Simulation summary

rhombohedral Y$_8$CTe$_3$S$_3$ [No. 166], substitutional P on the S site (P$_{S}$), 1 in 6 by GAM (remark: doubtful: it includes the strain energy of another functional's geometry) => substitution energy 0.70 eV
chalcopyrite CuGaS$_2$ [No. 122], substitutional Al on the Cu site (Al$_{Cu}$), 1 in 10 by BEEF-vdW (remark: doubtful: it includes the strain energy of another functional's geometry) => substitution energy 1.47 eV
tetragonal ZrTaIr$_2$ [No. 123], substitutional Ru on the Ir site (Ru$_{Ir}$), 1 in 16 by DFT (PBEsol) => density of states within about 0.4 eV of the Fermi level 0.741 states/eV per atom
CaGeO$_3$ perovskite(001) surface [No. 62], 10.5 Å film by HSE06 hybrid DFT => calculated smallest direct gap 3.220 eV
FeCo3Pd2 [P3m1], (11-20) surface, 3.9 Å film by DFT (PBEsol) (remark: doubtful) => spin polarisation near the Fermi level -68.72 %
rhombohedral CsK$_2$Cu$_3$Sb$_2$ [No. 166], neutral K on the Cs site (K$_{Cs}$), 32-atom cell, from the pure elements by optB88-vdW (remark: doubtful: it includes the strain energy of another functional's geometry) => defect formation energy 0.24 eV
cubic BaSnO3 [Pm-3m] by TASK => median energy of the optical transitions 10.77 eV
NbWMo2Te8 [P-6m2], As substituting for Te (site 4 of 4), 1 in 32 by r2SCAN+rVV10 (remark: doubtful: the cells may differ in a second way, such as a distortion that only some of them made, so their differences needn't come from the stated change) => density of states within about 0.4 eV of the Fermi level 0.363 states/eV per atom
tetragonal PtAu$_2$Cu$_4$ [No. 139], substitutional Al on the Pt site (Al$_{Pt}$), 1 in 4 by r2SCAN meta-GGA => density of states within about 0.4 eV of the Fermi level 0.316 states/eV per atom
trigonal InSiTe$_3$ [No. 162], freestanding sheet, 1 layer by HSE06+D3 => calculated band gap 1.49 eV
monoclinic Cu$_6$Zn$_5$Al [No. 12], substitutional Pd on the Cu site (Pd$_{Cu}$) (next to 1 Al and 7 Zn), 1 in 18 by r2SCAN+rVV10 => density of states within about 0.4 eV of the Fermi level 0.226 states/eV per atom
Eu2O2S [P-3m1], (10-11) surface, 11.9 Å film by HSE06 hybrid DFT => ionization potential 2.36 eV
Zr4AlN3 [P63/mmc], neutral N vacancy (site 1 of 2), 48-atom cell by HSE06 hybrid DFT => density of states within about 0.4 eV of the Fermi level 0.249 states/eV per atom
tetragonal RuCuAl$_3$(110) surface [No. 107], 6.6 Å film by r2SCAN meta-GGA (remark: doubtful) => density of states within about 0.2 eV of the Fermi level 0.363 states/eV per atom
Ni$_2$Al$_5$, (001)-oriented film, about 10 Å thick, with Ga for the outermost Al by DFT (PBEsol) => mean distance to the nearest neighbour 2.391 Å, height between the outermost atoms 8.790 Å, distance from a replaced site to the nearest atom of the rest of the film 2.453 Å
wolframite-type ScTaO4 [P2/c], Nb substituting for Ta, 1 in 4 by r2SCAN meta-GGA => lattice constant a 4.810 Å, lattice constant b 5.689 Å, lattice constant c 5.107 Å, mean distance from the doped site to its 6 nearest neighbours 2.009 Å, change in volume per atom -0.006 %
akimotoite (MgSiO$_3$) [No. 148], substitutional C on the O site (C$_{O}$), 1 in 42 by SevenNet-0 (machine-learned potential) (remark: doubtful: the cell isn't fully relaxed) => substitution energy 7.84 eV
monoclinic La$_5$NS$_4$ [No. 12], substitutional Zr on the La site (Zr$_{La}$) (site 2 of 3), 1 in 15 by DFT (PBEsol) => substitution energy 0.76 eV
TiAl [P3m1], neutral Al-on-Ti antisite (site 5 of 5), 40-atom cell by MS-B86bl => density of states within about 0.4 eV of the Fermi level 0.833 states/eV per atom
tetragonal HfTi$_2$N$_3$ [No. 129], substitutional C on the N site (C$_{N}$) (next to 6 Ti), 1 in 24 by DFT (PBEsol) => density of states within about 0.4 eV of the Fermi level 0.373 states/eV per atom
orthorhombic MgYPd(001) surface [No. 62], 12.8 Å film by HSE06 hybrid DFT => work function 3.05 eV
trigonal In$_2$AlPAs$_2$(10-10) surface [No. 164], 13.4 Å film by PET-OMat-S (machine-learned potential) => surface energy 0.32 J/m²
orthorhombic PdNi$_3$B$_2$ [No. 42], neutral Pd on the Ni site (Pd$_{Ni}$) (site 2 of 2), 36-atom cell, from the pure elements by HSE06 hybrid DFT (remark: doubtful: it includes the strain energy of another functional's geometry) => defect formation energy 0.36 eV
triclinic Mn$_6$Al$_{11}$Tl [No. 2], far pair by r2SCAN meta-GGA (remark: not the ground state) => density of states within about 0.4 eV of the Fermi level 0.471 states/eV per atom, spin polarisation near the Fermi level -27.60 %, net spin moment of the cell 30.25 μB, largest spin moment on one atom 3.001 μB, interaction energy of the pair (negative for attraction) -0.079 eV
Sn$_4$TeS$_7$, neutral Sn monovacancy (V$_{Sn}$) (next to 6 S) in a sheet, 36-atom cell by r2SCAN meta-GGA (remark: doubtful) => ionization potential 6.45 eV
monoclinic Cd$_2$Ge$_2$As$_3$P [No. 5] by HSE06 hybrid DFT (remark: doubtful: it includes the strain energy of another functional's geometry) => energy of mixing from CdGeP2 and CdGeAs2 in the I-42d structure 2.733 meV/atom
orthorhombic UWC$_2$(001) surface [No. 62], 11.0 Å film by SG4 (remark: doubtful: it includes the strain energy of another functional's geometry) => surface energy 3.50 J/m²
orthorhombic V$_5$Si [No. 65] by MACE-MPA-0 (machine-learned potential) => energy of formation -0.25 eV per atom
LaO2 [P-1], (100) surface, 8.8 Å film by r2SCAN meta-GGA => mean distance to the nearest neighbour 2.060 Å, distance between the film's outermost nuclei 9.110 Å, shortest distance between two atoms 1.415 Å
Hf5Fe2Au [I4/mcm], neutral Au vacancy, 32-atom cell, from the pure elements by r2SCAN meta-GGA => defect formation energy 2.68 eV
monoclinic Hg$_2$Zn$_3$Se$_3$Te$_2$ [No. 8] by HSE06 hybrid DFT => calculated smallest direct gap 0.801 eV
triclinic Pb$_8$Sn$_2$Se$_5$Te$_5$ [No. 1], substitutional Cl on the Te site (Cl$_{Te}$) (site 2 of 5), 1 in 10 by PET-MAD-S 1.6 (machine-learned potential) => substitution energy -0.78 eV